Computed values

Ru substituting for W at the (114)[1-10] symmetric tilt grain boundary in C11b WSi2, substituting for W 1.1 Å from the boundary plane, one solute atom per 0.82 nm² by r²SCAN (remark: not checked against measurements) → segregation energy from substitutional solution in the WSi2 bulk (negative when the solute is bound) -1.36 eV